DFT results

r²SCAN+rVV10 run on ThNiBN (P4/nmm) finished: magnetic moment = 0.00 μ_B/atom
DFT (r2SCAN) run on Ge2TaMoN5 (P-6m2) finished: magnetic moment = 0.00 μ_B/atom
r²SCAN+rVV10 run on AuSnAsTe (R3m, #160) finished: magnetic moment = 0.00 μ_B/atom
r²SCAN+rVV10 run on RbThAgPo3 (Cmcm, #63) finished: magnetic moment = 0.00 μ_B/atom
r²SCAN+rVV10 run on Ba2La2Zn13 (I4/mmm, #139) finished: magnetic moment = 0.00 μ_B/atom
DFT (r2SCAN) run on Ti2MnFe2Si (Cmcm, #63) finished: magnetic moment = 0.64 μ_B/atom
hybrid DFT (HSE06) run on TiSiO2F4 (Cmme) finished: magnetic moment = 0.00 μ_B/atom
DFT (r2SCAN) run on Y2Zr5N8 (R-3m, #166) finished: magnetic moment = 0.00 μ_B/atom
r²SCAN+U run on CdV7F16 (Immm) (remark: the magnetic order is undecided) finished: magnetic moment = 0.12 μ_B/atom
DFT (r2SCAN) run on AgCuSn5Te7 (P1, #1) finished: magnetic moment = 0.00 μ_B/atom
DFT (PBEsol) run on Sn2Te3 (R-3m, #166) finished: magnetic moment = 0.00 μ_B/atom
DFT (r2SCAN) run on CsTiNb2W8Si22N44 (Pm) finished: magnetic moment = 0.00 μ_B/atom
r²SCAN0 run on ordered Al8Hf3Ge0.5Si0.5O20 (Pmm2, #25) finished: magnetic moment = 0.00 μ_B/atom
r²SCAN+U run on Cs3Mo2O8 (P1, #1) finished: magnetic moment = 0.00 μ_B/atom
DFT (PBEsol) run on Y4GaThS4 (I4/m, #87) finished: magnetic moment = 0.00 μ_B/atom
DFT (r2SCAN) run on Au2Al3Ge (R3m, #160) finished: magnetic moment = 0.00 μ_B/atom